{"compound": "SrAu2Sn2", "space_group": "P4/nmm", "method": "OFR2", "remark": "doubtful: it includes the strain energy of another functional's geometry", "formation energy [eV atom⁻¹]": -0.57}
{"compound": "Cs3RbSb4Sn4", "space_group": "No. 8", "method": "DFT-PBEsol", "formation energy [eV atom⁻¹]": -0.35}
{"compound": "CdMnSe2", "space_group": "No. 164", "system": "superlattice period 1 + 1", "method": "DFT-r2SCAN", "formation energy [eV atom⁻¹]": -0.73}
{"compound": "CoFeGeRu", "space_group": "No. 216", "system": "superlattice period 1 + 1", "method": "DFT-r2SCAN", "formation energy [eV atom⁻¹]": -0.20}
{"compound": "iron dinitride", "space_group": "No. 58", "method": "PET-OMat-S (machine-learned potential)", "formation energy [eV atom⁻¹]": 0.09}
{"compound": "RuPS", "space_group": "P21/c", "method": "DFT-r2SCAN", "formation energy [eV atom⁻¹]": -0.69}
{"compound": "Ti8VMo", "space_group": "P4/m", "system": "1 + 1 superlattice", "method": "DFT-r2SCAN", "formation energy [eV atom⁻¹]": 0.04}
{"compound": "AuCuTi", "space_group": "No. 191", "system": "superlattice period 1 + 1", "method": "SCAN+rVV10", "formation energy [eV atom⁻¹]": -0.30}